Computed values

[GGA-PBEsol] Mg2SnZn9O12 (P31m): ΔH_mix relative to MgZn3O4 (P3m1) and SnZn3O4 (P3m1) = 11.58 meV atom⁻¹